Calculated properties

crystal & case & method & result \\
\hline
gaseous AlH(OMe)⁺ & singlet, cation of: hydrido(methoxo)aluminium & ωB97X-D3(BJ) & q_Hirshfeld(Al) 1.08 e; Hirshfeld charge of the lone H atom attached to the central Al atom -0.02 e; charge on the MeO ligand from Hirshfeld population analysis -0.06 e \\
gaseous AlH2(tBu)⁺ & doublet, cation of: (tert-butyl)dihydridoaluminium & ωB97X-D3(BJ) & q_Hirshfeld(Al) 0.65 e; partial charge (Hirshfeld) per terminal H on the central Al -0.10 e; Hirshfeld charge on the tert-butyl group 0.56 e; Hirshfeld spin population on the Al atom 0.15; Hirshfeld spin density on each terminal H of the central Al atom 0.02; Hirshfeld spin population on the tert-butyl ligand 0.81 \\
gaseous AlMe2(NCO)⁻ & doublet, anion of: (isocyanato)dimethylaluminium & ωB97X-D3(BJ) & q_Hirshfeld(Al) 0.18 e; sum of Hirshfeld atomic charges within each CH3 ligand -0.33 e; Hirshfeld charge on the isocyanato ligand -0.51 e; Hirshfeld spin population on the Al atom 0.75; Hirshfeld spin population of each methyl group bound to the central atom 0.09; Hirshfeld spin population on the isocyanato ligand 0.07 \\
gaseous AlMe2(CH2Ph)⁺ & doublet, cation of: (benzyl)dimethylaluminium & ωB97X-D3(BJ) & q_Hirshfeld(Al) 0.65 e; sum of Hirshfeld atomic charges within each CH3 ligand -0.10 e; Hirshfeld charge on the benzyl ligand 0.55 e; Hirshfeld spin population on the Al atom 0.09; Hirshfeld spin population of each methyl group bound to the central atom 0.02; Hirshfeld spin population on the benzyl ligand 0.87 \\